{"compound": "Cd2Mg3SSe4", "space_group": "R3m", "method": "HSE06 hybrid DFT", "calculated smallest direct gap [eV]": 2.349}
{"compound": "MoSTe", "space_group": "R3m", "system": "+2% biaxial strain in the (0001) plane, other dimensions held", "method": "vdW-DF-C09", "calculated smallest direct gap [eV]": 1.240}
{"compound": "PbTa2O6", "space_group": "P4/mmm", "system": "uniaxial strain ε = +1.5% along [001]", "method": "r2SCAN0", "calculated smallest direct gap [eV]": 4.791}
{"compound": "AgAlSiO4", "space_group": "I-4", "method": "DD-RSH-CAM", "calculated smallest direct gap [eV]": 7.297}
{"compound": "CaRe2O8", "space_group": "P-3m1", "method": "DD-RSH-CAM", "calculated smallest direct gap [eV]": 7.847}
{"compound": "cotunnite-type CaH2", "space_group": "Pnma", "method": "WC", "calculated smallest direct gap [eV]": 3.595}
{"compound": "rhombohedral BiAlO3", "space_group": "R3c", "system": "+2.4% biaxial strain in the (11-20) plane, other dimensions held", "method": "HSE06 hybrid DFT", "calculated smallest direct gap [eV]": 4.245}
{"compound": "GaBP2", "space_group": "R3m", "system": "under biaxial strain of +0.5% in the (10-10) plane", "method": "DFT (PBEsol)", "calculated smallest direct gap [eV]": 1.181}